Task: estimate the DFT (PBEsol) result for InHf3Zr2N4 (space group Cm).
Answer: average DOS within approximately ±0.4 eV of the Fermi level 0.491 states/eV per atom and energy relative to the composition-weighted average of InHf5N4 and InZr5N4 in their C2/m forms -6.990 meV/atom

Task: estimate the OFR2 result for CrRhV4 (space group P2/m).
Answer: average DOS within approximately ±0.4 eV of the Fermi level 0.735 states/eV per atom

Task: estimate the HSE06+D3(BJ) result for a neutral Al interstitial in AlSbSe4 (space group C2/m) (36-atom cell).
Answer: average DOS within approximately ±0.4 eV of the Fermi level 0.136 states/eV per atom

Task: estimate the r2SCAN+rVV10 result for V_Nb (q = 0) in HfNbTe4 (space group P-3m1) (24-atom cell).
Answer: average DOS within approximately ±0.4 eV of the Fermi level 0.430 states/eV per atom

Q: What does rMS-RPBEl give for B2FeIr5Sc2 (space group P4/mbm)?
A: The average DOS within approximately ±0.4 eV of the Fermi level is 0.338 states/eV per atom, the spin polarization near the Fermi level is 3.40 % and the max. atomic spin moment ms is 3.238 μB.

Task: estimate the r2SCAN+SOC result for Pt_Hf (q = 0) in HfPd2Pt (space group Cmcm) (32-atom cell).
Answer: average DOS within approximately ±0.4 eV of the Fermi level 0.397 states/eV per atom

Q: What does DFT (r2SCAN) give for Mn_W in ordered W0.25Mo0.75 (space group P2/m) (1 in 8)?
A: The average DOS within approximately ±0.4 eV of the Fermi level is 0.562 states/eV per atom, the spin polarization near the Fermi level is 6.15 %, the cell spin magnetic moment is 3.291 μB and the max. atomic spin moment ms is 3.482 μB.

Task: estimate the DFT (PBEsol) result for HfPdSb (space group Pnma).
Answer: average DOS within approximately ±0.4 eV of the Fermi level 0.425 states/eV per atom

Task: estimate the HSE12s result for Ag5Cu2 (space group C2/m).
Answer: average DOS within approximately ±0.4 eV of the Fermi level 0.239 states/eV per atom

Task: estimate the DFT (PBEsol) result for Co3Ir3NbW (space group Amm2).
Answer: average DOS within approximately ±0.4 eV of the Fermi level 0.726 states/eV per atom and max. atomic spin moment ms 0.000 μB

Q: What does r2SCAN+D3(BJ)-ATM give for As4PSe3Y8 (space group R-3m)?
A: The average DOS within approximately ±0.4 eV of the Fermi level is 0.281 states/eV per atom.

Q: What does hybrid DFT (HSE06) give for Zr3TiC2Sn2 (space group P3m1)?
A: The average DOS within approximately ±0.4 eV of the Fermi level is 0.329 states/eV per atom.

Q: What does OFR2 give for Al3Cu2Ni2 (space group R3m)?
A: The average DOS within approximately ±0.4 eV of the Fermi level is 0.555 states/eV per atom.

Q: What does DFT (r2SCAN) give for Ir_Pt (7-fold site) in Pt3Si2Sr (space group P63/mmc) (1 in 18) (remark: doubtful)?
A: The average DOS within approximately ±0.4 eV of the Fermi level is 0.406 states/eV per atom.

Q: What does OFR2 give for Li_Ge in Ge3Y5 (space group P63/mcm) (16.7% Li)?
A: The average DOS within approximately ±0.4 eV of the Fermi level is 0.788 states/eV per atom.

Q: What does BLYP give for Ni2CuAl3 (space group P4/mmm)?
A: The average DOS within approximately ±0.4 eV of the Fermi level is 0.290 states/eV per atom.